Tl5Sm3 (space group No. 63) by DFT (r2SCAN) => mass density 11.06 g/cm3, energy above the convex hull of competing phases -28 meV per atom, DOS(E_F) 0.46 per eV per atom